Compound	Case	Functional	Remark	Result
zinc blende gallium arsenide	H_i diffusion, path: the lowest for long-range travel, charge +1	HSE	the same calculation in r2SCAN missed its lab check	ΔP_min, lowest principal value of the transition-state elastic dipole tensor less the orientational average of the ground-state one (P > 0 for expansion) -5.9 eV; second-largest eigenvalue of the migration dipole tensor P_sad − ⟨Pgs⟩, ground state averaged over its orientations, positive sign for dilation -1.5 eV; ΔP_max, largest principal elastic dipole of the transition state after subtracting the orientation-averaged ground-state dipole (positive for dilatation of the crystal) -1.5 eV
AlN(10-10) with NH2 and H coadsorbed one per site on all first-layer Al and N atoms respectively	band of the Si-N stretch of NH bonded to Al and Si (mixed with the skeletal bend at Si bonded to three C and N; bend of NH bonded to three Al; one mode per cell) at the reacting site after the step N-H* + SiMe3(NMe2) → N-SiMe3* + HNMe2, simulation cell of 0.9 nm²	GGA-PBEsol	not checked against measurements; the product may have lower forms; rough, from few k-points	sum of the two in-plane components of the infrared intensity per cell 5.9 km/mol
the aqueous cleavage of the Si-N bond of Si(NH2)3-NHSiH3 (a cluster model of silicon nitride) by acetic acid	3 further explicit waters, etchant at 1 mol/L, associative path	r²SCAN-D4/SMD//B3LYP-D4	this method missed its lab check; the change with temperature is unreliable; probably overstates the barrier, as another protonated group would leave first; ωB97M-V's Si-N barriers are far below those from measured etch rates	log₁₀(k_TST/s⁻¹) per bond (80 °C, [etchant] = 1 M) -0.5
gas-phase dissociation RhCp(C2Me2)(CO) → RhCp(C2Me2) + CO	C2Me2: 2-butyne	PBE0-D3(BJ)//ωB97X-D3(BJ)	not checked against measurements	D_0 1.37 eV
Cu(111) with 1.1 Br per nm² on its terrace	etch step *Cu + *Br → CuBr(g) (the Cu is an adatom, and takes Br from the terrace), 0.88 nm² cell	rev-vdW-DF2//r²SCAN+rVV10	not checked against measurements	net reaction energy after product desorption 2.40 eV; reaction energy excluding product desorption 0.06 eV; E_des of the gaseous product 2.34 eV; E(adsorbed product, lowest form found) − E(reactant state) -0.08 eV; negative of the adsorption energy of the gaseous product in its most stable adsorbed form found 2.48 eV
gas-phase dissociative ionization e⁻ + SiH3(CH2tBu) → SiH3⁺ + CH2tBu + 2 e⁻	-	PBE0-D3(BJ)//ωB97X-D3(BJ)	not checked against measurements	thermochemical threshold at 0 K 11.69 eV
gaseous GaH2(OH2)⁺	singlet, cation of: aquadihydridogallium	ωB97X-D3(BJ)	-	zero-point energy 1.066 eV; lowest harmonic wavenumber ν̃_min 343 cm⁻¹; highest normal-mode frequency (harmonic) 3854 cm⁻¹
Ge(100)-(2×1), with one OH and one H on each dimer, and every OH on the same side of the row	gain peak (mostly the rock of CH3 bonded to N; the lower in wavenumber of 2 such) in the infrared difference spectrum (after less before, reacting groups only, field normal to the surface, 20 cm-1 line width) of the step O-H* + Hf(NMe2)4 → O-Hf(NMe2)3* + HNMe2, 1.3 nm² cell	r²SCAN+rVV10	not checked against measurements; this method's intensities are noisy on Si and Ge, and weak ones by twofold or more; the product may have lower forms	IR intensity gain per cell, expressed as a single line of equal peak height 7.3 km/mol
gaseous RuI2(CO)⁺	doublet, cation of: carbonyldiiodoruthenium	r²SCAN-D4//ωB97X-D3(BJ)	a ground state's spin is unsure	electronic energy of the S = 3/2 state relative to the S = 1/2 state -0.07 eV
freestanding anatase-phase (I41/amd) TiO2 nanosheet with (101) faces and 4 cation layers	2×1 supercell, 2 × (NH substituted for O) per 39 Å² cell on each surface	r²SCAN on r²SCAN+rVV10 geometries	not checked against measurements; sensitive to the arrangement of H	size of the vacuum-level shift from one face to the other 0.01 eV
dissociation step MoO(H2O)(NH2)(ad) → MoO(NH2)(ad) + H2O(ad) on β-Mo2N(001) with mixed Mo/N termination	-	r²SCAN+rVV10//rev-vdW-DF2	the same calculation in rev-vdW-DF2 missed its lab check; the saddle is mainly another motion than the bond's breaking	activation energy from the adsorbed reactant 0.40 eV
3-layer stack of GaS in AbbA BaaB AbbA stacking	stacking sequence read from the bottom up, capital letters denote anions	rev-vdW-DF2	not checked against measurements	vdW gap d_vdW between layers 1 and 2 from the bottom (atomic plane to atomic plane) 3.147 Å; vdW gap d_vdW between layers 2 and 3 from the bottom (atomic plane to atomic plane) 3.147 Å